Calculations on N_i[0] in HfN4Nb2V in P3m1 (32-atom cell, from the pure elements) with MACE-MPA-0 (machine-learned potential) yield an energy of formation of 3.43 eV.
With rVV10, we obtain for Va_Te[0] (site 1 of 5) in ordered PtS0.4Se0.6Te in P3m1 (60-atom cell, from the pure elements) an energy of formation of 1.94 eV.
Calculations on Va_Zn[0] (4-fold site) in Ba2GaPd4Zn3 in P-4m2 (30-atom cell) with SG4 yield a DOS within ~0.4 eV of EF of 0.453 states/eV per atom.
Calculations on the (100) facet of titanium monosilicide in Cmmm (16.2 Å film) with HSEsol yield a theoretical Eg of 0.00 eV. When bulk TiSi (Pnma) is measured, the band gap is 0 eV (metallic, no gap).
Calculations on the (100) facet of TlSe-type In0.5Ga0.5Te (16.5 Å film) with DFT (LDA) yield an ionization energy of 5.15 eV.
Calculations on the (110) facet of Co2MgV in P4/mmm (6.1 Å film) with PBEsol+DMFT yield a largest lasting magnetic moment of any d shell in the paramagnetic regime of 0.455 Bohr magnetons, a max. instantaneous d moment of 2.012 Bohr magnetons and a m*/m_band of 1.569.
With DFT-r2SCAN, we obtain for the (010) facet of IS2SbSr in P21/m (13.1 Å film) an E_vac − E_CBM of 3.07 eV.
With PET-OMAD-S (machine-learned potential), we obtain for the (110) facet of Pd3Te2 in Cmcm (7.4 Å film) a surface formation energy of 0.77 J m-2.
Calculations on Al_Si (next to 3 Ge, 3 Mo, 2 Si and 2 Ta) in Ge4Mo3Si4Ta in Pm (1 in 8) with PET-OMAD-S (machine-learned potential) yield an energy of substitution of 0.55 eV.
With rev-vdW-DF2, we obtain for a (0001) slab of Au2Mg4Pd (about 15 Å thick (on the ordered crystal's own axes), with Ag for the outermost Mg) an electron work function of 4.28 eV.
Calculations on a neutral Sc vacancy in ScPd2Ag in P4/mmm (32-atom cell, from the pure elements) with DFT-PBEsol yield an energy of formation of 2.84 eV.
With DFT-r2SCAN, we obtain for Va_Rh[0] (site 1 of 2) in Al5IrRh4 in P4/mmm (40-atom cell, from the pure elements) an energy of formation of 2.33 eV.
Calculations on the (100) facet of PdSi3Sr in I4mm (6.4 Å film) with DFT-HSE06 (remark: doubtful: it includes the strain energy of another functional's geometry) yield a surface formation energy of 0.91 J m-2.
With DFT-PBEsol, we obtain for Ba2GeO4 in P21/m an atomic volume of 17.6 Å^3/atom.
Calculations on Cl_S in KNa2O3PS in Cm (1 in 4) with DFT-HSE06 yield a theoretical largest energy gap near the Fermi level of 2.446 eV, a theoretical occupied-unoccupied gap of 2.446 eV, a net magnetic moment of the simulation cell (spin only) of 1 Bohr magnetons and a highest spin moment of any atom of 0.143 Bohr magnetons.
Calculations on Ca2MgPt7P3 in I-4m2 with optB86b-vdW yield a DOS within ~0.4 eV of EF of 0.336 states/eV per atom.